RuCpEt(CO)2 adsorbed on dried amorphous SiO2, with strained, exposed Si and 1.4 free OH per nm², coverage 0.69 per nm², intact by r²SCAN+rVV10 (remark: one small patch, and a learned potential made the glass; the surface is metastable, as it has a lower form) -> surface distortion energy 0.07 eV, energy cost of distorting the adsorbate from its free geometry to its adsorbed geometry 0.05 eV, interaction energy between the distorted adsorbate and distorted surface -0.99 eV, nonlocal dispersion contribution to the adsorption energy -0.50 eV
acetic acid adsorbed on chlorinated monoclinic HfO2(-111), with 2.3 terminal Cl and 6.9 bridging Cl per nm², intact molecule, surface coverage 0.76 nm^-2 by r²SCAN+rVV10 -> surface distortion energy 0.81 eV, energy cost of distorting the adsorbate from its free geometry to its adsorbed geometry 0.15 eV, interaction energy between the distorted adsorbate and distorted surface -1.64 eV, nonlocal dispersion contribution to the adsorption energy -0.29 eV
PCl3 at the mono-H-terminated Si(111) surface, one H per topmost Si, intact molecule, surface coverage 0.87 nm^-2 by r²SCAN+rVV10 -> surface distortion energy 0.02 eV, energy cost of distorting the adsorbate from its free geometry to its adsorbed geometry 0.00 eV, interaction energy between the distorted adsorbate and distorted surface -0.35 eV, nonlocal dispersion contribution to the adsorption energy -0.26 eV, change in zero-point vibrational energy on adsorption 0.01 eV, highest adsorbate harmonic frequency 489 cm-1